DFT results

- monoclinic TiV2Se6 (titanium vanadium selenide) (space group C2/m), sheet, 1 layer: LDA work function φ 5.4 eV
- hexagonal ZrCu3 intermetallic (space group P63/mmc), (0001)-oriented surface, 6.3 Å film: r²SCAN work function φ 4.2 eV
- tetragonal Ti2Te (titanium telluride) (space group I4/mmm), (001)-oriented surface, 13.1 Å film: r2SCAN+SOC work function φ 4.0 eV
- hexagonal Zr6SiSb2 (space group P-62m), (10-10)-oriented surface, 6.5 Å film: vdW-DF2 work function φ 3.4 eV
- tetragonal TaNb2As (tantalum niobium arsenide) (space group I-4), (110)-oriented surface, 14.5 Å film: optB88-vdW work function φ 4.0 eV
- tetragonal Sc5Ru4Au intermetallic (space group P4/mmm), (110)-oriented surface, 4.5 Å film: HSE06 work function φ 3.3 eV
- Y2CoAl4Ge2 (yttrium cobalt aluminum germanide), (001) film, about 10 Å thick (on the ordered crystal's own axes): AM05 work function φ 2.3 eV
- W5Ag intermetallic, (010) film, about 14 Å thick ({100} on the underlying cubic axes), with Ta for the outermost W: LDA work function φ 3.9 eV